Computed values

MACE-MPA-0+D3(BJ) (machine-learned potential) run on CaAl2ZrO6 [R3] finished: bulk modulus = 155 GPa
PET-MAD-S 1.6 (machine-learned potential) run on Sr3MoSe6 [C2/m] finished: bulk modulus = 34 GPa
SevenNet-0 (machine-learned potential) run on BaRuF6 [R-3m] finished: bulk modulus = 45 GPa
SevenNet-0 (machine-learned potential) run on BaScGeF [P4/nmm] finished: bulk modulus = 57 GPa
PBEsol run on Hf2ZrCrN4 [Pmmm] finished: bulk modulus = 265 GPa
MACE-MPA-0 (machine-learned potential) run on Cr3Ge [Fm-3m] finished: bulk modulus = 151 GPa
MACE-MPA-0 (machine-learned potential) run on YHf2Al4 [I4/mmm] finished: bulk modulus = 98 GPa
r2SCAN run on CuSbTe2 [Cmmm] finished: bulk modulus = 59 GPa